We ran HISS on intermetallic Ti₆V₆MnCu₂ in Fmmm (remark: doubtful: it includes the strain energy of another functional's geometry) and found that its energy of mixing from Ti2V2Mn and Ti2V2Cu in the I4/mmm structure is 25.34 meV/atom. When intermetallic Ti₆V₆Mn₂Cu in Fmmm is calculated with HSE (remark: doubtful: it includes the strain energy of another functional's geometry), the energy of mixing from Ti2V2Mn and Ti2V2Cu in the I4/mmm structure is 18.73 meV/atom.